Simulation summary

RbS2IO8 [C2/m] / r²SCAN shifted to the HSE06 gap / onset of direct absorption at 1 per μm: 4.49 eV / calculated onset above band gap: 0.32 eV / onset of direct absorption at 10 per μm: 4.60 eV / direct absorption at 589 nm: 0.00 per μm / efficiency of an ideal solar cell 0.5 μm thick by direct absorption: 0.0 %
Pd4YLa2Ge3 [P-4m2] / r2SCAN meta-GGA / mean Bader charge (La): 1.56 e / mean Bader charge (Y): 1.59 e / mean Bader charge (Pd): -0.87 e / mean Bader charge (Ge): -0.40 e
Mg2Co2Ge [P4/mbm] / r2SCAN meta-GGA / states at the Fermi level per eV per atom of its element (Co 3d): 1.40 / states at the Fermi level per eV per atom of its element (Ge 4s): 0.052 / states at the Fermi level per eV per atom of its element (Ge 4p): 0.42
SnH2F4 [Cc] / r²SCAN+rVV10 / mean Bader charge (Sn): 1.65 e / mean Bader charge (H): 0.75 e / mean Bader charge (F): -0.78 e
Sn3P4 [C2/m] / r2SCAN meta-GGA / reflectance (450 nm): 51 % / reflectance (550 nm): 52 % / reflectance (633 nm): 50 % / reflectance (650 nm): 49 %
ReLaRb2N4 [I-4] / r2SCAN meta-GGA / formation energy: -0.7 eV/atom
IrNiSc3 [Pmmn] / r2SCAN meta-GGA / volume: 18 Å³/atom
PaNH2 [Pmmn] / r2SCAN meta-GGA / quadrupole coupling size (H): 0.033 MHz / highest NQR line (H): 0.030 MHz
RhCdKF6 [Imma] / r²SCAN shifted to the HSE06 gap / refractive index at long wavelengths: 1.55 / electronic permittivity: 2.41 / refractive index at 589 nm: 1.58 / birefringence at long wavelengths: 0.065 / birefringence at 589 nm: 0.095 / Abbe number: 26
Cr3V2 [I4/mmm] / r2SCAN meta-GGA / interband ε2 (0.5 eV): 43 / interband ε2 (0.75 eV): 31 / interband ε2 (1 eV): 27 / interband ε2 (1.25 eV): 13 / interband ε2 (1.5 eV): 11 / interband ε2 (2 eV): 26
Ti2Se3 [R-3c] / HSE06 hybrid DFT / calculated band gap: 0.2 eV
Pa2Sr2O5Se2 [I4/mmm] / r2SCAN meta-GGA / energy above hull: 58 meV/atom / cohesive energy: 6.49 eV/atom / density: 6.20 g/cm³ / formation energy with spin-orbit coupling: -3.275 eV/atom
TiFe2Ba3O9 [P-3m1] / r²SCAN+U / volume: 13 Å³/atom
C6H4CoN4O2 [P2_12_12_1] / r²SCAN+rVV10 / calculated band gap: 1.6 eV
Rb3AsO3S [P2_1/m] / r2SCAN meta-GGA / calculated least direct gap: 3.91 eV
K4ICl3 [Cmmm] / r²SCAN+rVV10 / electron effective mass: 0.43 m_e